L10 NiPd (P4/mmm), 1 + 1 superlattice by RPBE => magnetization M 0.54 μB per atom
Mn2Co2SbAs (P-4m2), 1 + 1 superlattice by optB86b-vdW => magnetization M 1.00 μB per atom
VS2, sheet, two layers, parallel, S over a hollow by PBE+D3(BJ) => magnetization M 0.29 μB per atom
MoVS$_{4}$ (P$\bar{6}$m2, #187) by DFT-LDA => magnetization M 0.00 μB per atom
MnFe$_{6}$Co (Amm2, #38) by r2SCAN+rVV10 => magnetization M 2.29 μB per atom
CrPI, sheet, two layers, parallel, P over Cr by rSCAN => magnetization M 0.67 μB per atom
MoVS2Se2 (P3m1) by PBE+D3(BJ) => magnetization M 0.13 μB per atom
TaVCo$_{6}$ (Cmmm, #65), 1 + 1 superlattice by DFT (PBEsol) => magnetization M 0.51 μB per atom
ordered VTa$_{0.5}$Nb$_{0.5}$O$_{4}$ (P$\bar{4}$m2, #115), 1 + 1 superlattice by r2SCAN meta-GGA => magnetization M 0.33 μB per atom
double perovskite barium manganese tungstate (Fm$\bar{3}$m, #225) by r2SCAN meta-GGA => magnetization M 0.50 μB per atom
chromium diselenide (CrSe$_{2}$), two-dimensional (2D) nanosheet, two layers, parallel, Se over Cr by rVV10 => magnetization M 0.71 μB per atom
InMnO$_{3}$ (P6$_{3}$/mmc, #194) by DFT (PBEsol) (remark: not the ground state) => magnetization M 0.74 μB per atom